germanium (100)-(2×1) whose dimers each hold one OH and one hydrogen, with all OH on the same side of the row, etch step (*Ge)2(*GeH)Ge(OH) + HF(g) + H2O(g) → (*Ge)2(*GeH)GeF + H2O(g) + H2O(g) (HF replacing OH, with H2O as the proton's relay), at a site where one Ge atom starts bonded to O at 1.80, Ge at 2.44, Ge at 2.45, Ge at 2.51 Å, 1.28 nm² cell by rev-vdW-DF2//r2SCAN+rVV10 (remark: r2SCAN+rVV10 missed its lab check on barriers) => barrier height measured from the adsorbed state 0.45 eV, TS energy relative to separated reactants -0.90 eV, reverse reaction barrier with the products still adsorbed 0.21 eV, Ea,overall (largest rise from any state to a later one, incl. desorption) 1.07 eV
layer-ordered wurtzite GaN with Sc on 16.7% of cation sites, all in every second (0001) cation layer, Ga40Sc8N48 periodic cell, no epitaxial constraint, relaxed lattice by HSE (remark: the same calculation in r2SCAN+rVV10 missed its lab check) => high-frequency dielectric constant perpendicular to the c axis 5.27, out-of-plane optical dielectric constant (parallel to c) 5.35
amorphous hydrogenated silicon carbonitride (a-SiCN:H) containing 39 at.% hydrogen (Si36N22C28H54 model), one triplet O2 molecule, one cell's bottleneck, ring composition 13 Si, 10 C, 3 N, center 1.84 Å from the nearest unperturbed host atom, shortest guest–host distance 2.18 Å (O–H) by r2SCAN on r2SCAN+rVV10 geometries (remark: not checked against measurements; the glass is a bond-switching model; the search can miss sites where the gas takes an electron or reacts) => percolation barrier for permeation through the glass, measured from the free gas 0.45 eV, percolation barrier for diffusion through the glass, measured from the deepest site 0.53 eV
hydrogen-passivated silicon (110) surface outside the reaction site, reaction Br* + H* → HBr(g) (recombinative desorption) at two bonded surface atoms (Si-Br and Si-H), surface cell area 1.25 nm² by r2SCAN+rVV10 (remark: the saddle may be that of another motion) => R(Br-H) in the transition-state geometry, new bond 1.49 Å, d(Si–H) at the TS (bond cleaved) 2.20 Å, d(Si–Br) at the TS (bond cleaved) 3.77 Å, lower bound on the imaginary mode frequency at the first-order saddle point 13 cm-1
bare NiSi (010) substrate (Pnma axes, b < a, c), surface Si atom (bonded to 4 Ni and Si, and to O of the adsorbate; level with the adsorbate-free surface's top heavy atom) beside intact adsorbed H2O, adsorbate coverage of 0.89 per nm² by PBEsol ΔSCF on r2SCAN+rVV10 geometries (remark: its lab check passed, but had no case like this; the thin slab distorts; the surface is metastable, as it has a lower form) => binding energy Eb of the silicon 2p3/2 level with respect to the Fermi energy after calibration to one experimental line 100.21 eV, ΔBE(Si 2p3/2) vs. the substrate peak 0.44 eV
atomic hydrogen adsorbed on molybdenum (110) with fluorine preadsorbed at 10.7 atoms/nm², 1.12 nm² surface supercell by rev-vdW-DF2 (remark: this method missed its lab check on clean surfaces; the layer has a lower arrangement that the search missed) => H2(g)-referenced formation energy -0.57 eV, change in adsorption energy relative to the clean surface (positive = weaker binding) 0.13 eV
NiAl (Pm-3m), O-O pair (O off-centre on a vacant Ni site), CsCl type structure, 108-site supercell, 4.14 Å apart, on lattice sites 4.96 Å apart, sharing 1 host neighbour, each O beside 4 Al and 1 Ni by r²SCAN => V_rel(pair) − ΣV_rel(isolated defects) 0.1 Å^3, largest shift in position of any host atom 0.30 Å, partial charge on oxygen from Bader analysis -1.71 e, minimum O-Al distance 1.95 Å, offset Δr(O) from the lattice site 1.18 Å
the reaction CHNCHC* → CCHNC* + H* on Co/Si-terminated CoSi(100) by optB88-vdW//rev-vdW-DF2 (remark: the same calculation in rev-vdW-DF2 missed its lab check) => activation energy from the adsorbed reactant 1.02 eV
reaction InF(NH2)(g) + e⁻ → InF⁻(g) + NH2(g) by ωB97M-V//ωB97X-D3(BJ) (remark: not checked against measurements) => thermodynamic threshold (T = 0 K) 0.63 eV
HfCp2Me2 adsorbed on dried amorphous SiO2, with strained, exposed Si and 1.4 free OH per nm², coverage 0.69 per nm², reacted: split into HfC11H13 (on O) and CH3 (on Si), 1 Hf-C bond opened by RPBE-D3//r2SCAN+rVV10 (remark: the same calculation in r2SCAN+rVV10 missed its lab check; one small patch, and a learned potential made the glass; the surface is metastable, as it has a lower form; other products may be lower) => reactive chemisorption energy, gas-phase reference (negative = exothermic) -4.09 eV
gas-phase dissociative ionization e⁻ + GeH3(SMe) → GeH2(SMe)⁺ + H + 2 e⁻ by ωB97M-V//ωB97X-D3(BJ) (remark: not checked against measurements) => thermodynamic threshold (T = 0 K) 10.40 eV
amorphous In-Ga-Zn oxide (In:Ga:Zn = 4:1:1), O atom (of those within 4 Å) whose 1s level changes most at an O vacancy holding one H (charge +1) by LAK ΔSCF on r2SCAN geometries (remark: not checked against measurements; a learned potential made the glass; some sites include a lasting rearrangement of the glass) => 1σ spread of the O 1s core-level binding-energy shift over 12 sites 0.32 eV